Compound & Case & Method & Remark & Result \\
\hline
amorphous phase of In-Ga-Zn-O with 3:2:1 cation stoichiometry & O atom (neighbours Ga at 1.88 Å (which has 4 O), Ga at 2.02 Å (5 O), In at 2.28 Å (6 O), In at 2.49 Å (6 O)), defect-free, quenched sample 3, 1 eV broadening, energy scale calibrated to ZnO's measured peak & LAK with a full core hole on r²SCAN geometries & not checked against measurements; a learned potential made the glass & absolute height of the 1st of 2 peaks in the oxygen K-edge absorption spectrum 1.32 Mb; σ$_{abs}$ at O K-edge peak 2 of 2 0.59 Mb \\
amorphous phase of In-Ga-Zn-O with 2:1:3 cation stoichiometry & O atom (neighbours Zn at 1.90 Å (which has 4 O), Zn at 1.92 Å (5 O), In at 2.17 Å (6 O), Zn at 2.50 Å (5 O)), defect-free, quenched sample 1, 1 eV broadening, energy scale calibrated to ZnO's measured peak & r²SCAN with half a core hole & not checked against measurements; a learned potential made the glass & absolute height of the 1st of 2 peaks in the oxygen K-edge absorption spectrum 0.74 Mb; σ$_{abs}$ at O K-edge peak 2 of 2 0.94 Mb \\
low-density amorphous structure of InGaZnO$_4$ at 5.53 grams per cubic centimetre & O atom (neighbours Ga at 1.83 Å (which has 4 O), Zn at 1.88 Å (4 O), Zn at 1.90 Å (5 O)), defect-free, quenched sample 4, 1 eV broadening, energy scale calibrated to ZnO's measured peak & r²SCAN with half a core hole & not checked against measurements; a learned potential made the glass & absolute height of the 1st of 3 peaks in the oxygen K-edge absorption spectrum 1.35 Mb; σ$_{abs}$ at O K-edge peak 2 of 3 0.63 Mb; absolute height of the 3rd of 3 oxygen K-edge absorption peaks 0.55 Mb \\
a-In-Ga-O (cation ratio In:Ga = 1:2) & O atom (neighbours Ga at 1.88 Å (which has 4 O), Ga at 1.96 Å (5 O), Ga at 2.03 Å (5 O), In at 2.33 Å (6 O)), defect-free, quenched sample 3, 1 eV broadening, energy scale calibrated to ZnO's measured peak & r²SCAN with half a core hole & not checked against measurements; a learned potential made the glass & absolute height of the 1st of 3 peaks in the oxygen K-edge absorption spectrum 1.68 Mb; σ$_{abs}$ at O K-edge peak 2 of 3 0.99 Mb; absolute height of the 3rd of 3 oxygen K-edge absorption peaks 0.54 Mb \\
amorphous In-Zn oxide (In:Zn = 1:2) & O atom (neighbours Zn at 1.92 Å (which has 4 O), Zn at 1.99 Å (4 O), Zn at 2.06 Å (4 O), In at 2.28 Å (6 O)), defect-free, quenched sample 5, 1 eV broadening, energy scale calibrated to ZnO's measured peak & r²SCAN with half a core hole & not checked against measurements; a learned potential made the glass & absolute height of the 1st of 4 peaks in the oxygen K-edge absorption spectrum 1.18 Mb; σ$_{abs}$ at O K-edge peak 2 of 4 0.99 Mb; absolute height of the 3rd of 4 oxygen K-edge absorption peaks 0.97 Mb; O K-edge NEXAFS peak height (absolute cross section, 4th of 4 peaks) 0.47 Mb \\
amorphous Ga-Zn oxide (Ga:Zn = 2:1) & O atom (neighbours Ga at 1.83 Å (which has 5 O), Ga at 1.85 Å (4 O), Zn at 1.99 Å (4 O)), defect-free, quenched sample 4, 1 eV broadening, energy scale calibrated to ZnO's measured peak & r²SCAN with a full core hole & not checked against measurements; a learned potential made the glass & absolute height of the 1st of 3 peaks in the oxygen K-edge absorption spectrum 0.97 Mb; σ$_{abs}$ at O K-edge peak 2 of 3 1.17 Mb; absolute height of the 3rd of 3 oxygen K-edge absorption peaks 0.43 Mb \\